{"formula": "BiSH", "sg": "No. 156", "case": "with the lattice vectors of BiSF", "xc": "r²SCAN+D3(BJ)", "average nearest-neighbor distance ⟨d_NN⟩ [Å]": 2.504, "mean distance d_avg of the 3 nearest atoms from the H site [Å]": 2.374}
{"formula": "YCu4Ga", "sg": "Cmmm", "xc": "PET-OMat-S (machine-learned potential)", "cell volume per atom [Å3/atom]": 15.4}
{"formula": "InPd6Te", "sg": "No. 123", "xc": "r²SCAN-L", "electronic DOS in a window of about ±0.2 eV centered on the Fermi energy [states/eV per atom]": 0.524}
{"formula": "C8H6Te2", "sg": "P21/c", "xc": "HSE06+D3(BJ)", "min. optical phonon freq. at Γ (imag. as negative) [1/cm]": 30.38}
{"formula": "SmAgO2", "sg": "No. 166", "xc": "PBEsol", "cell volume per atom [Å3/atom]": 17.1}
{"formula": "Y2Cu4As5", "sg": "No. 139", "case": "+1.6% axial strain in the [110] direction", "xc": "HISS", "electronic DOS in a window of about ±0.4 eV centered on the Fermi energy [states/eV per atom]": 0.234}
{"formula": "SiC", "sg": "No. 156", "case": "(11-20)-plane biaxial strain: +1%", "experiment": "unstrained SiC (α, P63mc): band gap = 3.0 eV (300 K)", "xc": "PBEsol", "theoretical bandgap energy [eV]": 1.54}
{"formula": "ordered Mg0.5Zn0.5O", "sg": "No. 6", "experiment": "Mg0.5Zn0.5O (alloy): band gap = 4.5 eV (film)", "xc": "HSE06@PBE", "theoretical bandgap energy [eV]": 3.77}